First-principles data

Mo3S4Se4W (space group Pm), neutral vacant S site (site 4 of 4), vs. pure elements, 24 atoms/cell by rev-vdW-DF2 => formation energy 3.4 eV
BiSb3Te6, neutral vacant Sb site (site 3 of 3) in a sheet, vs. pure elements, 20 atoms/cell by PBE+D3 (remark: doubtful: it includes the strain energy of another functional's geometry) => formation energy 1.9 eV
HfPtSSe3 (space group Pm), neutral S on the Pt site, vs. pure elements, 24 atoms/cell by SevenNet-0 (machine-learned potential) (remark: doubtful: it includes the strain energy of another functional's geometry) => formation energy 2.3 eV
In2Ga3Al3N8 (indium gallium aluminum nitride) (space group Pm), neutral Al on the Ga site (site 1 of 3), vs. pure elements, 32 atoms/cell by PBE+D3(BJ) (remark: doubtful: it includes the strain energy of another functional's geometry) => formation energy -1.8 eV
Al2O3 (aluminum oxide) (space group R-3), neutral vacant O site, 40-atom cell, O-rich growth conditions by MACE-MPA-0 (machine-learned potential) => formation energy 7.7 eV
rhombohedral graphite (C), neutral vacancy, -0.75% biaxial (0001) strain, 32-atom supercell, elemental reference states by rev-vdW-DF2 => formation energy 7.8 eV [experimental value: C (graphite, P63/mmc): vacancy formation energy 7 eV (experimental estimate)]
2H-Te2W, neutral vacant Te site, 24-atom supercell at +2.4% equibiaxial strain parallel to (0001), W-rich growth conditions by PBE (remark: doubtful: it includes the strain energy of another functional's geometry) => formation energy 2.9 eV
CN3Ti4 (space group P4/mmm), neutral N on the C site, vs. pure elements, 32 atoms/cell by SevenNet-0 (machine-learned potential) => formation energy -1.7 eV
Cd2SeTe (space group P-4m2), neutral Se vacancy, 32-atom cell, from the pure elements by PET-OMAD-S (machine-learned potential) => formation energy 2.7 eV
AlAs3In5P2Sb (space group P1), neutral vacant P site (next to 1 Al and 3 In), vs. pure elements, 36 atoms/cell by PBEsol (remark: doubtful: it includes the strain energy of another functional's geometry) => formation energy 2.5 eV
hawleyite (CdS), neutral vacant S site, 32-atom cell, S-rich growth conditions by SevenNet-l3i5 (machine-learned potential) => formation energy 2.9 eV
Sr-Cu compound SrCu5 (space group P6/mmm), neutral vacant Sr site, 36-atom supercell at +3% equibiaxial strain parallel to (0001), Sr-rich growth conditions by r2SCAN (remark: doubtful: it includes the strain energy of another functional's geometry) => formation energy 2.7 eV
BaRuNiAs2 (barium ruthenium nickel arsenide) (space group I-4m2), neutral vacant Ru site, vs. pure elements, 25 atoms/cell by r2SCAN => formation energy 0.6 eV
Sc2GaAlS6 (scandium gallium aluminum sulfide) (space group R3), neutral vacant Sc site (site 2 of 2), vs. pure elements, 30 atoms/cell by r2SCAN (remark: doubtful: it includes the strain energy of another functional's geometry) => formation energy 9.0 eV
Ti-Nb-Co compound TiNbCo4 (space group F-43m), neutral vacant Ti site, vs. pure elements, 24 atoms/cell by r2SCAN (remark: doubtful: it includes the strain energy of another functional's geometry) => formation energy 2.4 eV
rooseveltite (AsBiO4), neutral interstitial H, vs. pure elements, 24 atoms/cell by PBE (remark: doubtful: it includes the strain energy of another functional's geometry) => formation energy 0.8 eV
MgInAlO4 (space group R3m), neutral O interstitial, 28-atom cell, from the pure elements by PBE (remark: doubtful: it includes the strain energy of another functional's geometry) => formation energy 2.2 eV
GeIn6N8Zn (space group P3m1), neutral vacant N site (site 4 of 4), vs. pure elements, 32 atoms/cell by PW91 (remark: doubtful: it includes the strain energy of another functional's geometry) => formation energy 1.8 eV
GeO3Zn ilmenite, neutral interstitial F, vs. pure elements, 40 atoms/cell by SevenNet-0 (machine-learned potential) => formation energy 1.2 eV
TaWS4 (tantalum tungsten sulfide) (space group P-6m2), neutral vacant W site, vs. pure elements, 24 atoms/cell by SevenNet-0 (machine-learned potential) (remark: doubtful: it includes the strain energy of another functional's geometry) => formation energy 4.3 eV
Br2GaNiS2 (space group Pmm2), neutral S interstitial, vs. pure elements, 24 atoms/cell by r2SCAN (remark: doubtful: it includes the strain energy of another functional's geometry) => formation energy 0.8 eV
Se (space group P3_121), neutral vacancy, vs. pure elements, 27 atoms/cell by PBE+D3(BJ) => formation energy 1.3 eV
ordered GaTe0.25Se0.75 (space group P3m1), neutral Ga on the Te site, vs. pure elements, 32 atoms/cell by r2SCAN+rVV10 (remark: doubtful: it includes the strain energy of another functional's geometry) => formation energy 3.1 eV
HfZrN2 (space group I41/amd), neutral Zr-on-Hf antisite, 32-atom cell, from the pure elements by PBEsol (remark: doubtful) => formation energy 0.0 eV
AlCMo2 MAX phase (space group P6_3/mmc), neutral vacant Al site, vs. pure elements, 32 atoms/cell by MACE-MPA-0 (machine-learned potential) => formation energy 2.4 eV
ZrWC2 (zirconium tungsten carbide) (space group R-3m), neutral interstitial O, vs. pure elements, 28 atoms/cell by RPBE (remark: doubtful: it includes the strain energy of another functional's geometry) => formation energy 3.0 eV
C15 Fe2Zr, neutral Fe on the Zr site, 24-atom cell, Fe-rich growth conditions by PBE => formation energy 0.1 eV
CdPb5S5Te (space group P1), neutral vacant Pb site (site 5 of 5), vs. pure elements, 24 atoms/cell by PBE => formation energy 1.8 eV
Rh (space group Fm-3m), neutral N interstitial, 27-atom cell, from the pure elements by PBEsol => formation energy 1.6 eV
Pt-Sn compound PtSn4 (space group C2/c), neutral vacant Sn site, 30-atom cell, Sn-rich growth conditions by PBE (remark: doubtful: it includes the strain energy of another functional's geometry) => formation energy 0.7 eV
Li2Mg2BiAs (lithium magnesium bismuth arsenide) (space group Pmm2), neutral vacant Mg site (3-fold site), vs. pure elements, 36 atoms/cell by PBEsol (remark: doubtful) => formation energy 1.4 eV
perovskite F3KMg, neutral vacant K site, vs. pure elements, 40 atoms/cell by PET-OMat-S (machine-learned potential) => formation energy 5.2 eV